Calculated properties

Calculations on the reaction [C4H9S]* + MoO2Cl2 → Cl* + [C4H9S]MoO2Cl at a full inhibitor layer of butanethiol (bound by BuSH + F* → C4H9S* + HF; 4.2 per nm²) on a-HfO2 with 6.7 F/nm² (1.19 nm² cell) with r²SCAN+rVV10 (remark: not checked against measurements; one patch of a glass that a learned potential made; the slab has a lower form) yield a reaction energy to the adsorbed products, relative to the separated reactants of -0.85 eV and a ΔE, separated reactants → separated products of 0.29 eV.

With transition-state theory on optB88-vdW//r²SCAN+rVV10, we obtain for the reaction C5H7N2* + H2 → IMe + H* at a full inhibitor layer of 1,3-dimethylimidazol-2-ylidene (bound by IMe → C5H7N2* + ½ H2; 3.4 per nm²) on clean Cu(111) surface (1.48 nm² cell, gas at 10 Pa) (remark: r2SCAN+rVV10 missed its lab check on layers' densities and losses) an Arrhenius activation energy for product desorption into the gas phase at 250 °C of 1.22 eV and a log10 k_des (k_des in s⁻¹) for the gaseous product at 250 °C of 6.4.